PBEsol gives trigonal BaSr2O3 in P-3m1, #164 a calculated band gap of 2.7 eV.

rVV10 predicts that trigonal Ti2Mo2Se5Te3 in P3m1, #156 (+3% (0001) biaxial strain, out-of-plane dimension fixed) has a calculated band gap of 0.0 eV.

LDA gives tetragonal CsLiHgS2 in I-4m2, #119 (lattice parameters set to CsLiHgSe2 values) a calculated band gap of 1.1 eV.

WC predicts that cubic Sc2CdGa in Fm-3m, #225 has a calculated band gap of 0.0 eV.

HSE06 predicts that monoclinic CsKLi2ZrSe4 in P2, #3 has a calculated band gap of 3.4 eV.

HSE06 predicts that orthorhombic Ta2O5 in Cmmm, #65 has a calculated band gap of 3.7 eV. Measurements on Ta2O5 (phase not stated) find a band gap of 4.0 eV (n-type).

HSE06 predicts that trigonal LaPbSbO6 in P312, #149 (lattice parameters set to LaSnSbO6 values) has a calculated band gap of 4.1 eV.

GW (G₀W₀@PBEsol) predicts that cubic LiTiRhPb in F-43m, #216 has a calculated band gap of 1.3 eV.

vdW-DF-C09 gives wurtzite GaN (uniaxially strained by +2.4% along [11-20]) a calculated band gap of 1.8 eV. When unstrained GaN (2H, P63mc) is measured, the band gap is 3.44 eV (direct).

HSE12 predicts that trigonal Al3PSb2 in P3m1, #156 has a calculated band gap of 1.2 eV.

HSE06+D3(BJ) predicts that Cd2N2Se3S3 in P1 has a calculated band gap of 0.0 eV.

PBEsol gives HfPdAgGa in F-43m a calculated band gap of 0.0 eV.